Simulation summary

NiAu2ScB [P4/mmm] by HSEsol => computed band gap Eg 0.0 eV
Zn3CdMg2Se6 [P3m1] by HISS => computed band gap Eg 2.7 eV
BaAg3Si [R3m] by HSE12s => computed band gap Eg 0.0 eV
RbNa2SbO4 [I-42m], +2% biaxial strain in the (001) plane by HSE06 => computed band gap Eg 4.4 eV
Al4C2SSe [I-4], +5.4% shear strain between [100] and [001] by HSE06 => computed band gap Eg 2.1 eV
Cd3PbSe3Te [Pmm2], +3% biaxial strain in the (010) plane, other dimensions held by B3LYP => computed band gap Eg 2.3 eV
K2GeSnBi2 [P3m1] by PBEsol (remark: doubtful: the gap is so narrow that the bands may be crossed or inverted) => computed band gap Eg 0.1 eV
ZnMgO2 [P4/mmm], +3% uniaxial strain along [110] by r2SCAN+D3(BJ) => computed band gap Eg 2.1 eV; vs lab value: Mg0.5Zn0.5O (alloy): band gap = 4.5 eV (film, metastable solid solution)
Hg3S2Te [Imm2] by r2SCAN => computed band gap Eg 0.0 eV
Co3Si [P63/mmc], +2.4% uniaxial strain along [0001], other dimensions held by HISS => computed band gap Eg 0.0 eV; vs lab value: unstrained Co3Si (phase not stated): band gap = 0 eV (metallic, no gap)
GaYSi2O7 [C2] by PBEsol => computed band gap Eg 4.1 eV
GaZn2AgSe4 [I-42m], -2.4% uniaxial strain along [110] by optB86b-vdW+U => computed band gap Eg 0.8 eV